Calculated properties

| crystal | case | functional | remark | result |
|---|---|---|---|---|
| a-SiO2 with an OH site density of 4.1 sites/nm² | reaction [C4H9O3P]H* + Hf(MeCp)2Me(OMe) → [C4H9O3P]Hf(MeCp)2(OMe)* + CH4 (Hf(MeCp)2Me(OMe) = methoxo(methyl)bis(methylcyclopentadienyl)hafnium) at a full inhibitor layer of butylphosphonic acid (bound by BuPO3H2 + OH* → PC4H10O3* + H2O; 3.4 per nm²), in-plane cell area 1.45 nm², pressure of the gas 10 Pa | transition-state theory on r2SCAN+rVV10 | not checked against measurements; a spectator ligand has slipped on or left its metal; one patch of a glass that a learned potential made; the separated products may be too high; the slab has a lower form; with estimated vibrations | log10 of the pre-exponential factor for product desorption in s⁻¹ at 250 °C 13.8; log10 of the first-order rate constant for desorption of the gaseous product in s⁻¹ at 250 °C 6.2 |
| bare W(110) | reaction [C3H4F3S]* + Hf(NMe2)4 → NMe2* + [C3H4F3S]Hf(NMe2)3 (Hf(NMe2)4 = tetrakis(dimethylamido)hafnium) at a full inhibitor layer of CF3C2H4SH (bound by CF3C2H4SH → C3H4SF3* + ½ H2; 6.1 per nm²), 1.48 nm² cell, gas at 10 Pa | transition-state theory on optB88-vdW//r2SCAN+rVV10 | not checked against measurements; an inhibitor lifts off the surface, over an unknown barrier; from a constrained structure, not a true saddle; with estimated vibrations | log10[k(250 °C)/s⁻¹] for the adsorbed precursor state reacting -85.4 |
| amorphous HfO2 with 6.7 OH per nm² | reaction O-H* + HfCl4 → O-HfCl3* + HCl at a full inhibitor layer of imidazole (bound by imidazole + OH* → C3H3N2* + H2O; 3.3 per nm²), 1.19 nm² cell | rev-vdW-DF2//r2SCAN+rVV10 | not checked against measurements; one patch of a glass that a learned potential made | energy change of reaction from isolated reactants to adsorbed products -0.88 eV |
| clean Ru(0001) surface | reaction HfCp2Me2 → Hf(C5H5)Me2* + C5H5* (HfCp2Me2 = bis(cyclopentadienyl)dimethylhafnium) at a full inhibitor layer of 3-hexyne (bound by hexyne → C6H9* + ½ H2; 3.2 per nm²), in-plane cell area 1.57 nm², pressure of the gas 10 Pa | transition-state theory on r2SCAN+rVV10 | not checked against measurements; from a constrained structure, not a true saddle; with estimated vibrations | log10 of the first-order pre-exponential factor for reaction of the adsorbed species in s⁻¹ at 250 °C 10.6; log10[k(250 °C)/s⁻¹] for the adsorbed precursor state reacting -26.8 |
| Cu(100), with half a layer of Cl in fourfold hollows (c(2×2)) | reaction Mo(CO)6 → Mo(CO)5* + CO* (and then CO leaves to the gas), 1.01 nm² cell, gas at 10 Pa | transition-state theory on rev-vdW-DF2//r2SCAN+rVV10 | this method missed its lab check on sticking probabilities; an upper limit | log10(r_net / s⁻¹) per site at 150 °C, competing reactions neglected -13.8; log10(r_net / s⁻¹) per site at 250 °C, competing reactions neglected -11.0; log10(r_net / s⁻¹) per site at 350 °C, competing reactions neglected -9.1; log10(r_net / s⁻¹) per site at 450 °C, competing reactions neglected -7.7 |
| clean TiN(100) surface | reaction [C4H9S]* + RuCpEt(CO)2 → [C4H9S]Ru(C5H5)Et(CO)* + CO (RuCpEt(CO)2 = dicarbonyl(cyclopentadienyl)(ethyl)ruthenium) at a full inhibitor layer of butanethiol (bound by BuSH → C4H9S* + ½ H2; 5.6 per nm²), less one molecule per cell,, in-plane cell area 1.78 nm², pressure of the gas 10 Pa | transition-state theory on rev-vdW-DF2//r2SCAN+rVV10 | not checked against measurements; a higher saddle may lie on the way; from a constrained structure, not a true saddle; the reference layer relaxed to a lower form; with estimated vibrations | log10 of the reactive sticking coefficient at 250 °C -35.8 |